Computed values

We ran HSE06 on monoclinic ZrLi4S4 (C2/m) and found that its calculated band gap is 2.10 eV.

When tetragonal Al2Y5Ge (I4/mcm) is calculated with r²SCAN, the calculated band gap is 0.00 eV.

When tetragonal AgCl2F2 (P4/mbm) is calculated with HSE06, the calculated band gap is 2.04 eV.

When KInGe (P4/nmm) is calculated with r²SCAN, the calculated band gap is 0.00 eV.

When SmHoNCl3 (C2/m) is calculated with HSE06 (remark: 4f levels left out), the calculated band gap is 3.06 eV.

We ran HSE06 on triclinic ZrFeF6 (P-1) and found that its calculated band gap is 3.92 eV.

When tetragonal KI2F12H (I4/mcm) is calculated with HSE06, the calculated band gap is 6.44 eV.

When orthorhombic SnPdBaSb (Cmcm) is calculated with r2SCAN+rVV10, the calculated band gap is 0.00 eV.

We ran HSE06 on monoclinic K3SiS3 (C2/m) and found that its calculated band gap is 4.01 eV.

When trigonal BiAg2Cs3Br8 (P-3m1) is calculated with r2SCAN+rVV10, the calculated band gap is 2.33 eV.

We ran r2SCAN+U on triclinic TiMn7Ca7SrO21 (P1) and found that its calculated band gap is 0.00 eV.

When VWO4 (P-1) is calculated with r2SCAN+U, the calculated band gap is 1.03 eV.